Computed values

* tetragonal B2 Ir5 Mg2 Pt1 (space group No. 127): r²SCAN states at Fermi level with spin-orbit coupling 0.53 per eV per atom, cohesive energy with spin-orbit coupling 5.66 eV/atom
* tetragonal Au2 Ba1 Ga1 Sn1 (space group No. 129): r²SCAN states at Fermi level with spin-orbit coupling 0.52 per eV per atom